Simulation summary

crystal  symmetry  system  method  calculated minimum direct band gap [eV]  direction-averaged hole mass m_h (harmonic mean) [m_e]
triclinic PdTe2Br6  P-1, no. 2  at 8 GPa  HSE06+D3(BJ)  1.861  0.705